First-principles data

## rhombohedral InSe, P in an interstitial position
DD-RSH-CAM results
minimum P–Se interatomic distance in charge state +1: 2.32 Å
minimum P–In interatomic distance in charge state 0: 2.47 Å
minimum P–In interatomic distance in charge state -1: 2.44 Å